crystal  system  method  result
Ni(111) with adsorbed NiHCl  -  rev-vdW-DF2  shortest bond between an Ni atom of the adsorbate and an Ni atom of the surface 2.30 Å; closest Cl(ads)–Ni(surf) contact 2.29 Å; closest H(ads)–Ni(surf) contact 1.61 Å; length of the Ni–Cl bond in the adsorbed state 2.16 Å; length of the Ni–H bond in the adsorbed state 1.59 Å
Ni(acac)2 adsorbed on Al/Ni-terminated NiAl(110) precovered with 1.8 acac per nm²  1.64 nm² cell, acac: acetylacetonate  rev-vdW-DF2  shortest bond between an Ni atom of the adsorbate and an Ni atom of the surface 2.57 Å; closest Ni(ads)–Al(surf) contact 2.72 Å; closest O(ads)–Al(surf) contact 1.90 Å; max. C-C bond length (adsorbate) 1.52 Å; longest Ni-O bond length in the adsorbate 2.06 Å; longest C-O bond length in the adsorbate 1.31 Å